First-principles data

We ran RPBE on rescaled rev-vdW-DF2 geometries on H at a subsurface interstitial site of Si-terminated ZrSi2(021) (b > a > c, H at 1.6 atoms nm⁻², most stable shallow subsurface site (≤ 2.58 Å)) (remark: the same calculation in rev-vdW-DF2 missed its lab check on pure metals) and found that its absorption energy (H taken from gaseous ½ H2, negative if exothermic) is 0.52 eV and its energy relative to H on the surface is 0.89 eV.
When Cu on Al's site at the Al core of the 90° Shockley partial in AlAs (space group F-43m) (Burgers vector 1/6⟨112⟩, line along ⟨110⟩, glide plane (111), core structure: glide set, with the double-period reconstruction, one defect per 16.1 Å of line) is calculated with HSE06 on r2SCAN geometries (remark: the same calculation in r2SCAN missed its lab check in Si; includes the potential of a charged line, which depends on the cell), the binding energy to the dislocation (positive if they attract, Fermi level at mid-gap, charge +2 at the core and -1 in the bulk) is 1.92 eV and the binding energy to the dislocation (positive if they attract, charge +1) is 3.34 eV.
When a Ga atom (bonded to 4 O; 3.78 Å from the defect) at an O vacancy (charge 0; the missing O was bonded to 1 In and 2 Ga; nearest metals Ga at 1.5 Å, In at 1.8 Å, Ga at 2.3 Å, Ga at 3.2 Å and Ga at 3.4 Å) in amorphous indium-gallium oxide (1:5 In:Ga) is calculated with DFT (r2SCAN) (remark: not checked against measurements; a learned potential made the glass; with the core hole its sign may differ), the initial-state Ga 1s binding-energy shift (relative to its element's mean in the defect-free film) is -0.02 eV and the initial-state Ga 1s binding-energy shift (relative to the same atom without the defect) is 0.16 eV.
When an In atom (neighbours O at 2.14, 2.14, 2.14, 2.26, 2.33 and 2.45 Å; nearest metal Zn at 3.06 Å; 2.08 Å from the defect) at an O vacancy (charge +2; the missing O was bonded to 2 In and 2 Zn; nearest metals In at 2.1 Å, Zn at 2.4 Å, In at 2.5 Å, Zn at 2.7 Å and Zn at 2.9 Å) in amorphous phase of In-Ga-Zn-O with 5:1:3 cation stoichiometry is calculated with HSE06 ΔSCF on r2SCAN geometries (remark: not checked against measurements; a learned potential made the glass; includes a lasting rearrangement of the glass; without the cell's charged background, about 0.2 eV higher per unit of positive charge), the core-level In 3d binding-energy shift (relative to its element's mean in the defect-free film) is 0.29 eV.